Calculations on one H2 molecule in normal-density amorphous SiO2 generated by bond switching (at the migration bottleneck of one glass model, inside a ring with 7 Si and 7 O members, centred 2.39 Å from the nearest atom before gas insertion, tightest contact 2.39 Å from guest H to host O) with r2SCAN on r2SCAN+rVV10 geometries (remark: the same calculation in r2SCAN+rVV10 missed its lab check on average over such films; the glass is a bond-switching model) yield a gas permeation barrier, taken as the maximum insertion energy along the easiest path through the glass with respect to the free gas of 0.25 eV and an E_a for diffusion (highest transition state on the easiest route through the glass vs. the most stable site) of 0.31 eV.